Calculations on Th₃NiAs₆ [No. 129] with r²SCAN yield a formation energy of -1.12 eV per atom.
With r²SCAN, we obtain for Ni₂₁Ge₂B₆ [No. 225] a formation energy of -0.26 eV per atom.